DFT results

Compound	Symmetry	Case	Theory	Remark	Result
Zr2CrGe2	P4/mbm	-	r2SCAN meta-GGA	-	ρ_calc 6.98 g cm⁻³; ΔE vs. competing phases 92 meV per atom; cohesive energy 5.14 eV/atom; density of states at the Fermi level 0.63 per eV per atom
LiAg2F6	Pc	-	r2SCAN meta-GGA	-	rigidity modulus 18 GPa; elastic modulus 50 GPa
Nb8Tc2O25	I-4	double counting: fixed, bands: pbesol, kelvin: 600	PBEsol+DMFT at 600 K with a fixed double counting, paramagnetic	-	DMFT bandgap Eg in the PM phase 0.0 eV; max. long-lived local moment mz (DMFT, PM phase) 1.54 Bohr magnetons; maximum DMFT instantaneous local moment √⟨m_z²⟩ 2.15 Bohr magnetons
BaLa5Ir3	Pbca	-	r2SCAN meta-GGA	-	ρ_calc 8.12 g cm⁻³; ΔE vs. competing phases 2 meV per atom; cohesive energy 5.43 eV/atom; density of states at the Fermi level 0.89 per eV per atom
BaNb2Ni	Amm2	-	r2SCAN meta-GGA	-	calculated electronic band gap 0.00 eV
La3Y2Si5	Pnma	-	r2SCAN meta-GGA	the magnetic order is undecided	net magnetic moment μ 0.10 Bohr magnetons per atom
ZnFeInO4	C2/m	-	r2SCAN+U	-	volume 11.9 Å³/atom
Ba3MgMn6Cu2As6Te2	Imm2	-	HSE06 hybrid DFT	-	calculated minimum direct band gap 0.35 eV